With r2SCAN meta-GGA, we obtain for interstitial F next to interstitial H in α-quartz SiO2 [P3221] (charge 0, atom: F with 1 Si at 1.62 Å, part of the defect) a ground-state partial charge on fluorine from Bader analysis of -0.87 e. With r2SCAN on r2SCAN+rVV10 geometries, we obtain for an F atom (bonded to Si of the surface; F-surface Si 1.60 Å) of reacted F2 (split into 2 × F (on Si)) on Cl/Si(100)-(2×1) (1 ML, one Cl per dimer atom) (at a coverage of 0.85/nm²) (remark: other products may be lower) an initial-state Bader charge of F (no core hole) of -0.84 e, a QTAIM charge of F in the presence of the core hole, including the hole's charge of -0.04 e and an adsorbate Bader electron gain in the core-hole state (overstates charge transfer) of 0.21. With r2SCAN on r2SCAN+rVV10 geometries, we obtain for an F atom (bonded to Hf; accepting an H bond from N; F-Hf 1.95 Å) of intact adsorbed HfF4 on amorphous Si3N4 with 4.3 NH2 and 4.3 NH per nm² (coverage 0.86 per nm²) (remark: one small patch, and a learned potential made the glass; the surface is metastable, as it has a lower form) an initial-state Bader charge of F (no core hole) of -0.74 e, a QTAIM charge of F in the presence of the core hole, including the hole's charge of 0.03 e and an adsorbate Bader electron gain in the core-hole state (overstates charge transfer) of 0.14. With r2SCAN on r2SCAN+rVV10 geometries, we obtain for an F atom (in ClF; bonded to Cl) of reacted ClF3 (split into ClFO (with O from the slab, with no bond to the surface) and 2 × F (on Al)) on non-crystalline Al₂O₃ carrying 7.2 OH per nm² of surface (at a coverage of 0.90/nm²) (remark: one small patch, and a learned potential made the glass; the surface is metastable, as it has a lower form; other products may be lower) an initial-state Bader charge of F (no core hole) of -0.43 e.